[r2SCAN] amorphous multicomponent oxide with In, Ga and Zn cations in a mole ratio of 3:2:1, In atom (bonded to 5 O at 2.07 to 2.17 Å), pristine, quenched model 2 (remark: such values missed their lab check, which had only other elements; a learned potential made the glass): ¹¹⁵In quadrupolar coupling constant C_Q = 196 MHz, quadrupolar asymmetry = 0.66
[r2SCAN] amorphous In-Zn-O with In:Zn = 1:3, In atom (bonded to 6 O at 2.05 to 2.57 Å), pristine, quenched model 3 (remark: such values missed their lab check, which had only other elements; a learned potential made the glass): ¹¹⁵In quadrupolar coupling constant C_Q = -296 MHz, quadrupolar asymmetry = 0.65
[LAK on r2SCAN geometries] amorphous In-Zn-O with In:Zn = 1:2, In atom (bonded to 6 O; 3.66 Å from the defect) at an O vacancy (charge +2; the missing O was bonded to 1 In and 3 Zn; nearest metals Zn at 2.0 Å, Zn at 2.2 Å, In at 2.4 Å, Zn at 2.7 Å and Zn at 3.3 Å) (remark: such values missed their lab check, which had only other elements; a learned potential made the glass; includes a lasting rearrangement of the glass): ¹¹⁵In quadrupolar coupling constant C_Q = 143 MHz
[LAK on r2SCAN geometries] low-density amorphous structure of InGaZnO4 at 5.24 grams per cubic centimetre, In atom (bonded to 5 O; 3.38 Å from the defect) at interstitial H (charge +1; as a hydroxyl; nearest metals Ga at 2.5 Å, Zn at 2.5 Å, Zn at 2.9 Å, In at 3.1 Å and In at 3.4 Å) (remark: such values missed their lab check, which had only other elements; a learned potential made the glass): ¹¹⁵In quadrupolar coupling constant C_Q = -363 MHz
[HSE06 on r2SCAN geometries] amorphous In-Ga-Zn oxide (In:Ga:Zn = 4:1:1), In atom (bonded to 5 O; 2.50 Å from the defect) at interstitial H (charge +1; as a hydroxyl; nearest metals In at 2.5 Å, In at 2.6 Å, In at 2.8 Å, Ga at 3.1 Å and In at 3.1 Å) (remark: such values missed their lab check, which had only other elements; a learned potential made the glass): ¹¹⁵In quadrupolar coupling constant C_Q = 87 MHz
[HSE06 on r2SCAN geometries] amorphous multicomponent oxide with In, Ga and Zn cations in a mole ratio of 4:2:3, In atom (bonded to 5 O; 3.78 Å from the defect) at interstitial H (charge +1; as a hydroxyl; nearest metals Zn at 2.5 Å, In at 2.6 Å, Ga at 2.6 Å, In at 3.3 Å and Ga at 3.4 Å) (remark: such values missed their lab check, which had only other elements; a learned potential made the glass; includes a lasting rearrangement of the glass): ¹¹⁵In quadrupolar coupling constant C_Q = 222 MHz
[LAK on r2SCAN geometries] amorphous In-Ga oxide (In:Ga = 3:1), In atom (bonded to 6 O; to 5 O without the defect; 2.82 Å from the defect) at interstitial H (charge -1; as a hydroxyl; nearest metals In at 2.5 Å, In at 2.5 Å, In at 2.8 Å, In at 3.0 Å and In at 3.1 Å) (remark: such values missed their lab check, which had only other elements; a learned potential made the glass; it may ionize in a larger cell; metals trap two of the electrons, and in HSE06 such forms are almost never as stable as charge +1; includes a lasting rearrangement of the glass): ¹¹⁵In quadrupolar coupling constant C_Q = -398 MHz
[LAK on r2SCAN geometries] amorphous multicomponent oxide with In, Ga and Zn cations in a mole ratio of 1:1:2, In atom (with a share of the trapped electrons; neighbours O at 2.11, 2.15, 2.42 and 2.63 Å; nearest metal Zn at 2.56 Å; 1.63 Å from the defect) at an O vacancy (charge 0; the missing O was bonded to 1 In and 3 Zn; nearest metals In at 1.6 Å, Zn at 1.8 Å, Zn at 2.3 Å, Zn at 2.4 Å and Ga at 3.6 Å) (remark: such values missed their lab check, which had only other elements; a learned potential made the glass; the sign means little, as η is near 1): ¹¹⁵In quadrupolar coupling constant C_Q = 347 MHz, quadrupolar asymmetry = 0.96
[LAK on r2SCAN geometries] amorphous In-Ga-O with In:Ga = 1:5, In atom (bonded to 6 O; 3.91 Å from the defect) at an O vacancy (charge 0; the missing O was bonded to 3 Ga; nearest metals Ga at 1.5 Å, Ga at 1.6 Å, Ga at 2.2 Å, Ga at 3.5 Å and Ga at 3.9 Å) (remark: such values missed their lab check, which had only other elements; a learned potential made the glass): ¹¹⁵In quadrupolar coupling constant C_Q = 130 MHz
[r2SCAN] amorphous In-Ga-Zn oxide (In:Ga:Zn = 10:1:1), In atom (neighbours O at 2.08, 2.14, 2.26 and 2.26 Å; H at 1.76 Å; nearest metal In at 3.26 Å; 1.76 Å from the defect) at interstitial H (charge -1; as H on metal; nearest metals In at 1.8 Å, In at 2.1 Å, Ga at 2.9 Å, In at 3.6 Å and In at 3.7 Å) (remark: such values missed their lab check, which had only other elements; a learned potential made the glass; usually not the lowest form at this charge): ¹¹⁵In quadrupolar coupling constant C_Q = -384 MHz, quadrupolar asymmetry = 0.63
[LAK on r2SCAN geometries] amorphous multicomponent oxide with In, Ga and Zn cations in a mole ratio of 5:1:6, In atom (neighbours O at 2.04, 2.09, 2.09 and 2.12 Å; nearest metal Zn at 3.02 Å; 2.4 Å from the defect) at an O vacancy (charge +2; the missing O was bonded to 2 In and 2 Zn; nearest metals Zn at 2.0 Å, Zn at 2.4 Å, In at 2.4 Å, In at 2.7 Å and Zn at 3.0 Å) (remark: such values missed their lab check, which had only other elements; a learned potential made the glass): ¹¹⁵In quadrupolar coupling constant C_Q = -305 MHz, quadrupolar asymmetry = 0.75
[LAK on r2SCAN geometries] amorphous In-Zn-O with In:Zn = 1:1, In atom (with a share of the trapped electrons; neighbours O at 2.05, 2.19 and 2.21 Å; nearest metal Zn at 2.64 Å; 4.04 Å from the defect) at interstitial H (charge -1; as a hydroxyl; nearest metals Zn at 2.4 Å, Zn at 2.6 Å, Zn at 2.7 Å, Zn at 2.7 Å and Zn at 2.9 Å) (remark: such values missed their lab check, which had only other elements; a learned potential made the glass; it may ionize in a larger cell; metals trap two of the electrons, and in HSE06 such forms are almost never as stable as charge +1; includes a lasting rearrangement of the glass): ¹¹⁵In quadrupolar coupling constant C_Q = -438 MHz, quadrupolar asymmetry = 0.46
[r2SCAN] amorphous In-Ga-Zn oxide (In:Ga:Zn = 3:1:2), In atom (bonded to 6 O at 2.09 to 2.32 Å), defect-free, quenched sample 5 (remark: such values missed their lab check, which had only other elements; a learned potential made the glass): ¹¹⁵In quadrupolar coupling constant C_Q = -268 MHz, quadrupolar asymmetry = 0.50
[LAK on r2SCAN geometries] amorphous In2O3, In atom (bonded to 6 O; to 5 O without the defect; 3.59 Å from the defect) at an O vacancy (charge 0; the missing O was bonded to 4 In; nearest metals In at 1.6 Å, In at 1.8 Å, In at 2.2 Å, In at 2.5 Å and In at 3.6 Å) (remark: such values missed their lab check, which had only other elements; a learned potential made the glass): ¹¹⁵In quadrupolar coupling constant C_Q = 123 MHz
[r2SCAN with semicore states] amorphous multicomponent oxide with In, Ga and Zn cations in a mole ratio of 5:1:3, In atom (bonded to 5 O at 2.13 to 2.19 Å), pristine, quenched model 1 (remark: such values missed their lab check, which had only other elements; a learned potential made the glass; the sign means little, as η is near 1): ¹¹⁵In quadrupolar coupling constant C_Q = 162 MHz
[r2SCAN] amorphous multicomponent oxide with In, Ga and Zn cations in a mole ratio of 3:1:1, In atom (bonded to 5 O; 2.24 Å from the defect) at an O vacancy (charge +2; the missing O was bonded to 2 In and 2 Zn; nearest metals In at 2.2 Å, In at 2.3 Å, Zn at 2.4 Å, Zn at 2.8 Å and Zn at 3.0 Å) (remark: such values missed their lab check, which had only other elements; a learned potential made the glass; the sign means little, as η is near 1): ¹¹⁵In quadrupolar coupling constant C_Q = -387 MHz, quadrupolar asymmetry = 0.90
[HSE06 on r2SCAN geometries] amorphous In-Ga-O with In:Ga = 2:1, In atom (bonded to 6 O at 2.10 to 2.24 Å), pristine, quenched model 1 (remark: such values missed their lab check, which had only other elements; a learned potential made the glass; the sign means little, as η is near 1): ¹¹⁵In quadrupolar coupling constant C_Q = 120 MHz
[LAK on r2SCAN geometries] amorphous In-Ga oxide (In:Ga = 1:1), In atom (with a share of the trapped electrons; neighbours O at 2.08, 2.11 and 2.26 Å; nearest metal Ga at 2.65 Å; 3.22 Å from the defect) at interstitial H (charge -1; as a hydroxyl; nearest metals Ga at 2.5 Å, Ga at 2.5 Å, Ga at 2.5 Å, In at 2.5 Å and Ga at 3.1 Å) (remark: such values missed their lab check, which had only other elements; a learned potential made the glass; metals trap two of the electrons, and in HSE06 such forms are almost never as stable as charge +1; includes a lasting rearrangement of the glass): ¹¹⁵In quadrupolar coupling constant C_Q = -423 MHz, quadrupolar asymmetry = 0.79
[HSE06 on r2SCAN geometries] amorphous In-Ga-Zn oxide (In:Ga:Zn = 1:2:1), In atom (with a share of the trapped electrons; neighbours O at 2.22, 2.23 and 2.45 Å; nearest metal Ga at 2.95 Å; 2.9 Å from the defect) at interstitial H (charge -1; as a hydroxyl; nearest metals Ga at 2.3 Å, In at 2.5 Å, Ga at 2.6 Å, In at 2.8 Å and Ga at 2.9 Å) (remark: such values missed their lab check, which had only other elements; a learned potential made the glass; it may ionize in a larger cell; metals trap two of the electrons, and in HSE06 such forms are almost never as stable as charge +1; includes a lasting rearrangement of the glass): ¹¹⁵In quadrupolar coupling constant C_Q = 257 MHz, quadrupolar asymmetry = 0.54
[LAK on r2SCAN geometries] amorphous In-Ga-Zn oxide (In:Ga:Zn = 2:1:1), In atom (bonded to 6 O; 3.97 Å from the defect) at an O vacancy (charge +2; the missing O was bonded to 2 Ga and 1 Zn; nearest metals Zn at 2.0 Å, Ga at 2.2 Å, Ga at 2.3 Å, Ga at 2.5 Å and Ga at 3.3 Å) (remark: such values missed their lab check, which had only other elements; a learned potential made the glass): ¹¹⁵In quadrupolar coupling constant C_Q = 202 MHz
[HSE06 on r2SCAN geometries] amorphous In-Ga-O with In:Ga = 1:2, In atom (bonded to 6 O; 2.72 Å from the defect) at interstitial H (charge -1; as a hydroxyl; nearest metals Ga at 2.5 Å, In at 2.6 Å, Ga at 2.7 Å, In at 2.7 Å and In at 3.5 Å) (remark: such values missed their lab check, which had only other elements; a learned potential made the glass; metals trap two of the electrons, and in HSE06 such forms are almost never as stable as charge +1; includes a lasting rearrangement of the glass): ¹¹⁵In quadrupolar coupling constant C_Q = -182 MHz
[LAK on r2SCAN geometries] amorphous multicomponent oxide with In, Ga and Zn cations in a mole ratio of 2:2:1, In atom (bonded to 5 O and 1 H; to 6 O without the defect; 2.00 Å from the defect) at interstitial H (charge -1; as H on metal; nearest metals In at 1.9 Å, In at 2.0 Å, Ga at 2.6 Å, Ga at 3.1 Å and In at 3.1 Å) (remark: such values missed their lab check, which had only other elements; a learned potential made the glass; usually not the lowest form at this charge): ¹¹⁵In quadrupolar coupling constant C_Q = -194 MHz
[LAK on r2SCAN geometries] amorphous In-Ga-Zn oxide (In:Ga:Zn = 1:3:6), In atom (with a share of the trapped electrons; neighbours O at 2.19, 2.19, 2.25, 2.25 and 2.28 Å; nearest metal Zn at 3.01 Å; 3.05 Å from the defect) at interstitial H (charge -1; as a hydroxyl; nearest metals Ga at 2.3 Å, Zn at 2.4 Å, Zn at 2.7 Å, Zn at 2.8 Å and In at 3.0 Å) (remark: such values missed their lab check, which had only other elements; a learned potential made the glass; metals trap two of the electrons, and in HSE06 such forms are almost never as stable as charge +1): ¹¹⁵In quadrupolar coupling constant C_Q = -78 MHz, quadrupolar asymmetry = 0.62
[r2SCAN] amorphous multicomponent oxide with In, Ga and Zn cations in a mole ratio of 2:3:1, In atom (bonded to 5 O; 3.06 Å from the defect) at interstitial H (charge -1; as H on metal; nearest metals In at 1.8 Å, Ga at 1.8 Å, Zn at 2.8 Å, Ga at 3.0 Å and In at 3.1 Å) (remark: such values missed their lab check, which had only other elements; a learned potential made the glass; usually not the lowest form at this charge; the sign means little, as η is near 1): ¹¹⁵In quadrupolar coupling constant C_Q = 137 MHz, quadrupolar asymmetry = 0.90